First-principles data

| compound | space group | case | functional | remark | result | measured |
|---|---|---|---|---|---|---|
| W3VS8 | Pmm2 | neutral W interstitial, 24-atom cell, from the pure elements | LDA | doubtful: it includes the strain energy of another functional's geometry | E_f 1.2 eV | - |
| GaAlO3 | R32 | neutral O vacancy (V_O) (site 2 of 2), 40-atom supercell, referenced to the pure elements | PBEsol | - | E_f 6.3 eV | - |
| W2MoS6 | P1 | Nb substituting for Mo, 1 in 4 | r2SCAN+rVV10 | - | computed largest energy gap near the Fermi level 0.860 eV; computed HOMO-LUMO gap 0.000 eV | - |
| AlBNP | P3m1 | (11-20) face, 11.1 Å thin film | HSE06@PBE | - | E_vac − E_VBM 5.4 eV | - |
| Si7C | P-43m | neutral Cu interstitial (Cu_i), 32-atom host supercell | r2SCAN | - | largest displacement of a host atom 0.069 Å | - |
| ordered Al0.5In1.5S3 | R3 | - | MACE-MPA-0 (machine-learned potential) | - | V/N 21 A^3/atom | - |
| Al5Sb2P2As | C2 | - | PBE | - | computed electronic band gap 1.3 eV | - |
| InGaAsBi | R3m | neutral Ga vacancy (V_Ga), 28-atom supercell, referenced to the pure elements | LDA | doubtful: it includes the strain energy of another functional's geometry | E_f 2.0 eV | - |
| ordered Ge0.5Si0.5O2 | Cmmm | (010) face, 12.3 Å thin film | PBE | - | E_vac − E_VBM 8.1 eV | - |
| MgCdZn2O4 | I-42m | - | WC | - | K0 131 GPa | - |
| CrSeTe | P3m1 | isolated sheet, 3-layer stack | rev-vdW-DF2 | - | average nearest-neighbor distance 2.543 Å; thickness between the outermost atoms 15.47 Å; average spacing between neighboring layers 6.176 Å | - |
| Rh2Bi | Fm-3m | neutral Rh interstitial, 24-atom cell, Rh-rich | SevenNet-0 (machine-learned potential) | - | E_f -0.8 eV | - |
| Co2PBr | P-6m2 | (11-20) face, 8.0 Å thin film | LDA | - | electronic DOS in a window of about ±0.2 eV centered on the Fermi energy 0.727 states/eV per atom | - |
| SiO2 | Pna21 | (010) surface, 7.1 Å film | PBE | - | electron affinity (EA) 3.8 eV | SiO2 (phase not stated): electron affinity = 0.9 eV |
| ThOs2B2 | Fddd | Ba substituting for Th, 1 in 6 | r2SCAN | - | electronic DOS in a window of about ±0.4 eV centered on the Fermi energy 0.298 states/eV per atom | - |
| ordered Hf0.5Ti0.5O2 | P21/m | P substituting for O (P_O) (next to 1 Ti), 1 of 32 replaced | r2SCAN | doubtful: it includes the strain energy of another functional's geometry | energy of substitution 6.9 eV | - |
| ordered In0.75Ga0.25Se | - | isolated sheet | PBE | doubtful | electron affinity (EA) 4.5 eV | - |
| WMoCSi | P3m1 | neutral C vacancy, 36-atom cell, from the pure elements | MACE-MPA-0 (machine-learned potential) | doubtful: it relaxed to a cell whose proportions differ from the given one's by over 8% | E_f 1.2 eV | - |
| YNbMo4 | F-43m | neutral Nb-on-Y antisite defect (Nb_Y), 24-atom host supercell | PBEsol | - | mean outward displacement of first-shell atoms from the defect site -0.029 Å; largest displacement of a host atom 0.032 Å | - |
| V2F3Br3 | - | isolated sheet | WC | doubtful | electron work function 5.8 eV | - |
| TiWGa6 | C2/m | (010) face, 7.6 Å thin film | PBE | - | surface energy γ 1.3 J m⁻² | - |
| ordered NiGe0.5Si0.5 | Pmc21 | (010) face, 16.9 Å thin film | r2SCAN+rVV10 | doubtful: it includes the strain energy of another functional's geometry | surface energy γ 2.4 J m⁻² | - |
| Hf5Nb3C8 | P4/mmm | - | PBE | doubtful: it includes the strain energy of another functional's geometry | enthalpy of formation -0.8 eV/atom | - |
| ScInGa2O6 | R3 | - | PBEsol | - | V/N 11 A^3/atom | - |